Mg3Ga in No. 221 | DFT-PBEsol | ξ_clean 1411 nm | electron–phonon coupling constant times mean square phonon energy 142 meV² | λL (clean limit) 30 nm | electron-phonon-coupling-weighted log-average phonon energy 13.5 meV